DFT results

At the DFT-r2SCAN level, tetragonal CdSn₄Te₅(110) surface (#79) (t_film = 7.0 Å) shows an average nearest-neighbor distance of 2.900 Å, a distance between the top and bottom atomic planes of the slab of 5.121 Å and a shortest nearest-neighbor distance of 2.836 Å. According to DFT-r2SCAN, hexagonal PdNiSn(101̄0) surface (#189) (t_film = 18.4 Å) has an average nearest-neighbor distance of 2.585 Å, a distance between the top and bottom atomic planes of the slab of 16.63 Å and a shortest nearest-neighbor distance of 2.526 Å. At the DFT-r2SCAN level, hexagonal BaPd₂Ga(101̄0) surface (#194) (t_film = 11.4 Å) shows an average nearest-neighbor distance of 2.713 Å, a distance between the top and bottom atomic planes of the slab of 10.17 Å and a shortest nearest-neighbor distance of 2.528 Å. According to DFT-HSE06, the (010) surface of Cs2BaSn2S4 (C2/m) (8.3 Å film) has an average nearest-neighbor distance of 2.712 Å, a distance between the top and bottom atomic planes of the slab of 7.704 Å and a shortest nearest-neighbor distance of 2.418 Å. According to DFT-r2SCAN, rhombohedral CuFeSb(112̄0) surface (#160) (t_film = 6.1 Å) has an average nearest-neighbor distance of 2.470 Å, a distance between the top and bottom atomic planes of the slab of 5.469 Å and a shortest nearest-neighbor distance of 2.317 Å. According to DFT-r2SCAN, tetragonal CaScTiPt₂(100) surface (#119) (t_film = 10.9 Å) has an average nearest-neighbor distance of 2.672 Å, a distance between the top and bottom atomic planes of the slab of 8.997 Å and a shortest nearest-neighbor distance of 2.451 Å. According to r2SCAN+D3(BJ), a two-dimensional (2D) nanosheet of monoclinic TaSnPt₂Se₈ (#6) (2-layer-thick film) has an average nearest-neighbor distance of 2.540 Å, a height difference Δz between the highest and lowest atoms of 9.135 Å and an average interlayer spacing of 5.897 Å. At the DFT-r2SCAN level, orthorhombic Mo₂CoB₂(100) surface (#71) (t_film = 11.0 Å) shows an average nearest-neighbor distance of 2.056 Å, a distance between the top and bottom atomic planes of the slab of 9.336 Å and a shortest nearest-neighbor distance of 1.827 Å. According to DFT-r2SCAN, rhombohedral Pt₃B₂(101̄0) surface (#167) (t_film = 5.1 Å) has an average nearest-neighbor distance of 2.041 Å, a distance between the top and bottom atomic planes of the slab of 3.528 Å and a shortest nearest-neighbor distance of 1.879 Å. According to DFT-HSE06, orthorhombic Cu₂GeSSe₂(100) surface (#36) (t_film = 5.8 Å) has an average nearest-neighbor distance of 2.298 Å, a distance between the top and bottom atomic planes of the slab of 4.043 Å and a shortest nearest-neighbor distance of 2.276 Å. According to DFT-PBEsol, monoclinic SbVO₄(001) surface (#14) (t_film = 7.7 Å) (remark: not the ground state) has an average nearest-neighbor distance of 1.862 Å, a distance between the top and bottom atomic planes of the slab of 6.469 Å and a shortest nearest-neighbor distance of 1.672 Å. At the DFT-PBEsol level, orthorhombic LaRhSi₂(001) surface (#63) (t_film = 6.3 Å) shows an average nearest-neighbor distance of 2.570 Å, a distance between the top and bottom atomic planes of the slab of 4.115 Å and a shortest nearest-neighbor distance of 2.357 Å. At the DFT-r2SCAN level, rhombohedral ZrTa₂WC₄(112̄0) surface (#160) (t_film = 6.3 Å) shows an average nearest-neighbor distance of 2.092 Å, a distance between the top and bottom atomic planes of the slab of 4.795 Å and a shortest nearest-neighbor distance of 2.002 Å. According to DFT-r2SCAN, rhombohedral AgInSe₂(112̄0) surface (#166) (t_film = 5.9 Å) has an average nearest-neighbor distance of 2.652 Å, a distance between the top and bottom atomic planes of the slab of 3.996 Å and a shortest nearest-neighbor distance of 2.594 Å. At the r2SCAN+rVV10 level, a sheet of SnGeSe2 (P21/m) (1 layer) shows an average nearest-neighbor distance of 2.595 Å, a height difference Δz between the highest and lowest atoms of 2.987 Å, a lattice parameter a of 3.988 Å and a cell length b of 9.009 Å. At the DFT-HSE06 level, hexagonal BaCdOS(112̄0) surface (#186) (t_film = 10.4 Å) shows an average nearest-neighbor distance of 2.289 Å, a distance between the top and bottom atomic planes of the slab of 8.539 Å and a shortest nearest-neighbor distance of 2.057 Å. According to DFT-r2SCAN, the (100) surface of Hf2Rh2In (P4/mbm) (7.5 Å film) has an average nearest-neighbor distance of 2.710 Å, a distance between the top and bottom atomic planes of the slab of 5.838 Å and a shortest nearest-neighbor distance of 2.623 Å. According to DFT-r2SCAN, orthorhombic SrCd₂(110) surface (#74) (t_film = 4.3 Å) has an average nearest-neighbor distance of 3.054 Å, a distance between the top and bottom atomic planes of the slab of 3.163 Å and a shortest nearest-neighbor distance of 2.948 Å. At the DFT-r2SCAN level, tetragonal AgCuSb(100) surface (#139) (t_film = 4.2 Å) shows an average nearest-neighbor distance of 2.582 Å, a distance between the top and bottom atomic planes of the slab of 3.537 Å and a shortest nearest-neighbor distance of 2.521 Å. According to DFT-r2SCAN, orthorhombic ScIrGa(100) surface (#62) (t_film = 6.3 Å) has an average nearest-neighbor distance of 2.549 Å, a distance between the top and bottom atomic planes of the slab of 5.492 Å and a shortest nearest-neighbor distance of 2.474 Å. At the DFT-r2SCAN level, the (010) surface of PtPd4Bi (C2/m) (8.5 Å film) shows an average nearest-neighbor distance of 2.768 Å, a distance between the top and bottom atomic planes of the slab of 6.917 Å and a shortest nearest-neighbor distance of 2.759 Å. According to DFT-PBEsol, a (101) film of ZrTiAg (about 10 Å thick, with Au for the outermost Ag) has an average nearest-neighbor distance of 2.783 Å, a height difference Δz between the highest and lowest atoms of 8.406 Å and a shortest interatomic distance between a substituted site and the remainder of the film of 2.800 Å. At the DFT-r2SCAN level, tetragonal MoPtNi₂(100) surface (#139) (t_film = 9.3 Å) shows an average nearest-neighbor distance of 2.547 Å, a distance between the top and bottom atomic planes of the slab of 7.504 Å and a shortest nearest-neighbor distance of 2.500 Å. According to DFT-r2SCAN, rhombohedral Ag₆Al(112̄0) surface (#148) (t_film = 7.6 Å) has an average nearest-neighbor distance of 2.755 Å, a distance between the top and bottom atomic planes of the slab of 6.603 Å and a shortest nearest-neighbor distance of 2.722 Å. At the DFT-r2SCAN level, orthorhombic La₃IrAu(100) surface (#63) (t_film = 8.3 Å) shows an average nearest-neighbor distance of 2.822 Å, a distance between the top and bottom atomic planes of the slab of 6.212 Å and a shortest nearest-neighbor distance of 2.720 Å. At the DFT-HSE06 level, monoclinic Li₂CaBr₄(110) surface (#12) (t_film = 8.1 Å) shows an average nearest-neighbor distance of 2.511 Å, a distance between the top and bottom atomic planes of the slab of 7.520 Å and a shortest nearest-neighbor distance of 2.384 Å. According to DFT-PBEsol, orthorhombic TaNbN₂(100) surface (#44) (t_film = 8.7 Å) has an average nearest-neighbor distance of 2.107 Å, a distance between the top and bottom atomic planes of the slab of 7.083 Å and a shortest nearest-neighbor distance of 1.976 Å. According to DFT-HSE06, hexagonal CsCoF₃(112̄0) surface (#194) (t_film = 12.5 Å) has an average nearest-neighbor distance of 2.226 Å, a distance between the top and bottom atomic planes of the slab of 11.74 Å and a shortest nearest-neighbor distance of 2.001 Å. At the DFT-r2SCAN level, tetragonal Hf₂AgCu(110) surface (#99) (t_film = 14.1 Å) shows an average nearest-neighbor distance of 2.751 Å, a distance between the top and bottom atomic planes of the slab of 11.94 Å and a shortest nearest-neighbor distance of 2.623 Å. At the r2SCAN+D3(BJ) level, a two-dimensional (2D) nanosheet of monoclinic CrTe₂I (#12) (2-layer-thick film) shows an average nearest-neighbor distance of 2.743 Å, a height difference Δz between the highest and lowest atoms of 12.17 Å and an average interlayer spacing of 6.730 Å. At the DFT-PBEsol level, a thin (101)-oriented layer of Mg₂PdSn₂ (slab thickness of about 9 Å, indexed in the ordered cell, Mg atoms nearest the surface replaced with In) shows an average nearest-neighbor distance of 2.719 Å, a height difference Δz between the highest and lowest atoms of 9.289 Å and a shortest interatomic distance between a substituted site and the remainder of the film of 2.973 Å. According to DFT-r2SCAN, tetragonal BaSn₂Ge₂(100) surface (#139) (t_film = 7.4 Å) has an average nearest-neighbor distance of 2.931 Å, a distance between the top and bottom atomic planes of the slab of 4.985 Å and a shortest nearest-neighbor distance of 2.595 Å.